First-principles data

According to DFT-r2SCAN, the (11-20) surface of NbS (P-6m2) (8.2 Å film) has an E_surf of 1.38 J/m^2.